First-principles data

Task: estimate the Boltzmann equation in r2SCAN+rVV10 result for Ag2BeGeTe4 in #82 (temperature: 300).
Answer: orientation-averaged phonon thermal conductivity at 300 K from r²SCAN Boltzmann transport calculations 1.61 W/(m K), worst-direction phonon thermal conductivity kph at 300 K (Boltzmann transport, r2SCAN) 1.39 W/(m K), ratio of maximum to minimum directional lattice thermal conductivity at 300 K from the Boltzmann transport equation with the r2SCAN functional 1.24, r2SCAN Boltzmann-equation mean phonon linewidth relative to frequency at 300 K 2.88 % and fraction of the phonon thermal conductivity carried by interband tunneling at 300 K (r2SCAN BTE) 5.10 %

Task: estimate the r²SCAN result for Be2B2O5 in #5.
Answer: bulk modulus B 199 GPa

Q: What does HSE06 give for Ge5P6 in #12?
A: The formation energy per atom is -0.02 eV atom⁻¹.

Task: estimate the r²SCAN result for the (111) surface of ZnCo2O4 in P2/m (no spin).
Answer: VBM depth below vacuum 4.85 eV